DFT results

When S₂Se₃TeY₆ (C2/m, monoclinic) is calculated with DFT (r2SCAN), the occupied Se 4p band center relative to the Fermi level is -5.01 eV, the occupation n_3p per S atom is 4.6 and the occupied S 3p band center relative to the Fermi level is -5.73 eV. We ran r2SCAN+rVV10 on Bi₄GaSr₄ (P4₂/nmc, tetragonal) and found that its occupied Bi 6p band center relative to the Fermi level is -1.28 eV.